{"compound": "hexagonal AgIn(CO3)2", "space_group": "P63/m", "system": "(10-12) surface plane", "method": "r2SCAN+rVV10", "surface energy [J/m^2]": 0.67}
{"compound": "hexagonal LuAP (LuAlO3)", "space_group": "P63/mmc", "system": "(10-11) surface plane", "method": "DFT-r2SCAN", "surface energy [J/m^2]": 1.36}
{"compound": "tetragonal Mg2InPN4", "space_group": "I-42m", "system": "(103) surface plane", "method": "r2SCAN+rVV10", "surface energy [J/m^2]": 2.38}
{"compound": "trigonal Ge7S3", "space_group": "P-3", "system": "(10-10) surface plane", "method": "DFT-r2SCAN", "surface energy [J/m^2]": 0.60}
{"compound": "cubic ZrCu4Al", "space_group": "F-43m", "system": "(110) surface plane", "method": "DFT-r2SCAN", "surface energy [J/m^2]": 1.67}
{"compound": "β-nickel monosulfide", "system": "(10-11) surface plane", "method": "DFT-r2SCAN", "surface energy [J/m^2]": 0.71}
{"compound": "monoclinic GaRuO4", "space_group": "P21/c", "system": "(11-1) surface plane", "method": "r2SCAN+rVV10", "surface energy [J/m^2]": 1.25}
{"compound": "Sc5Ti2Al13", "space_group": "P4/mmm", "system": "(115) surface", "method": "DFT-r2SCAN", "surface energy [J/m^2]": 1.20}
{"compound": "Zn3AsTe2", "space_group": "P63mc", "system": "(11-20) surface", "method": "r2SCAN+rVV10", "surface energy [J/m^2]": 0.36}
{"compound": "KScSe2", "space_group": "R-3m", "system": "(10-11) surface", "method": "DFT-r2SCAN", "surface energy [J/m^2]": 0.47}
{"compound": "triclinic Li3AgZn2In2Al2S10", "space_group": "P1", "system": "(301) surface plane", "method": "r2SCAN+rVV10", "remark": "may be polar", "surface energy [J/m^2]": 0.70}
{"compound": "rhombohedral NaTaN2", "space_group": "R-3m", "system": "(0001) surface plane", "method": "DFT-r2SCAN", "surface energy [J/m^2]": 1.17}